Calculated properties

r2SCAN run on CsCaPO4 (P21/m) finished: me* at 8° from the (100) plane normal = 0.46 mₑ, electron effective mass me* along the b direction = 0.50 mₑ, me* at 8° from c = 0.60 mₑ
r2SCAN run on Hf6CoSb2 (P-62m, #189) finished: electronic density of states at the Fermi level N(EF) = 0.54 per eV per atom
r2SCAN+U run on VP2O7 (P21/c, #14) finished: effective mass of electrons = 2.70 mₑ
HSE06 run on BaInBrCl2 (P21/m, #11) finished: theoretical electronic band gap = 4.01 eV
r2SCAN+U run on RbNiRu2O8 (C2/m, #12) finished: max. atomic-sphere spin moment ms = 1.57 μ_B
r2SCAN shifted to the HSE06 gap run on RbK2GdF6 (C2/m, #12) finished: absorption threshold for vertical transitions at α = 1 μm⁻¹ = 8.17 eV, theoretical E_onset − Eg = 0.32 eV, absorption threshold for vertical transitions at α = 10 μm⁻¹ = 9.14 eV, α_direct at λ = 589 nm = 0.00 per μm, ideal solar cell efficiency for a 0.5 μm thick absorber with direct absorption only = 0.0 %
r2SCAN+U run on RbKMnO4 (Pnma, #62) finished: average spin moment per Mn atom including induced moments = 1 μ_B
r2SCAN+U run on Zn2Ni3O8 (P63mc) finished: K/μ = 2.60, P-wave velocity VP = 6.85 km/s, transverse wave speed cT = 3.45 km/s, vm = 3.87 km/s, Debye temp. = 541 K, theoretical minimum κL = 1.7 W/(m K)
r2SCAN run on Sr2PdSn2 (C2/m) finished: C44 = 30.5 GPa, C55 = 24.7 GPa, C66 = 21.7 GPa, C15 = -6.2 GPa, C25 = 8.2 GPa, C35 = -3.4 GPa
r2SCAN run on Sr2Pd6Bi (C2/m, #12) finished: C11 = 113 GPa, C12 = 61.3 GPa, C13 = 80.3 GPa, C22 = 129 GPa, C23 = 87.5 GPa, C33 = 117 GPa
r2SCAN run on Ca6Ir2In (Immm, #71) finished: formation enthalpy = -0.39 eV/atom
r2SCAN run on La5Si3O (I4/mcm, #140) finished: average QTAIM atomic volume of La = 24.4 Å^3, average QTAIM atomic volume of Si = 33.0 Å^3, average QTAIM atomic volume of O = 14.2 Å^3
r2SCAN run on MoRhPt4 (C2/m, #12) finished: Mo 4d partial density of states at the Fermi level per eV per Mo atom = 1.54, Rh 4d partial density of states at the Fermi level per eV per Rh atom = 2.03, Pt 5d partial density of states at the Fermi level per eV per Pt atom = 0.80
r2SCAN+U run on BaGdCo2O5 (P4/mmm, #123) finished: optical reflectivity R at 450 nm = 16 %, optical reflectivity R at 550 nm = 13 %, optical reflectivity R at 633 nm = 11 %, optical reflectivity R at 650 nm = 11 %
r2SCAN run on Zr2Rh2Zn (Immm, #71) finished: L* = 74, a* = 3, CIELAB b* = 0.00, chroma C* = 3
r2SCAN+U run on RbPuV2O8 (C2/m) finished: theoretical electronic band gap = 1.52 eV
r2SCAN+rVV10 run on Cs2AgBaCl5 (Cmc21, #36) finished: hole effective mass along the a axis = 1.6 mₑ, m*h,∥c = 2.2 mₑ
r2SCAN run on CeRh3B (Pm-3m) finished: Ce 5d PDOS per atom integrated over occupied states = 2.3, occupied Ce 5d band centre relative to EF = -3.17 eV, Ce 4f PDOS per atom integrated over occupied states = 1.1, occupied Ce 4f band centre relative to EF = -1.56 eV, Rh 4d PDOS per atom integrated over occupied states = 8.2, occupied Rh 4d band centre relative to EF = -2.88 eV
r2SCAN+rVV10 run on Tl2Sn3Se6 (C2/m, #12) finished: average QTAIM atomic volume of Tl = 30.6 Å^3, average QTAIM atomic volume of Sn = 18.8 Å^3, average QTAIM atomic volume of Se = 31.9 Å^3
HSE06 run on CsCd5Cl11 (C2/m) finished: theoretical Eg^dir = 4.61 eV, theoretical Eg^SOC = 4.44 eV
r2SCAN+rVV10 run on C8H12Ag2N4O6S (C2/c) finished: N 2p PDOS per atom integrated over occupied states = 3.2, occupied N 2p band centre relative to the VBM = -5.43 eV, H 1s PDOS per atom integrated over occupied states = 0.5, occupied H 1s band centre relative to the VBM = -6.92 eV, S 3p PDOS per atom integrated over occupied states = 1.2, occupied S 3p band centre relative to the VBM = -6.60 eV
r2SCAN+rVV10 run on Ca3GeAs4 (Pnma) finished: convex hull distance ΔE_hull = 110 meV/atom, cohesive energy (E_coh) = 3.78 eV/atom, calculated density = 4.18 g cm⁻³
r2SCAN+rVV10 run on C4H6CdO2S4 (C2/c, #15) finished: Vzz at the Cd nucleus = 10.1 ×10²¹ V/m², quadrupole asymmetry parameter for cadmium = 0.68, Vzz at the O nucleus = 15.6 ×10²¹ V/m², quadrupole asymmetry parameter for oxygen = 0.27, O quadrupolar coupling magnitude = 9.65 MHz, highest ν_NQR(O) = 2.85 MHz
HSE06 run on TlMgAlCl6 (P312, #149) finished: theoretical Eg^dir = 5.42 eV, theoretical Eg^SOC = 4.92 eV, theoretical spin-orbit-corrected direct band-gap energy = 4.92 eV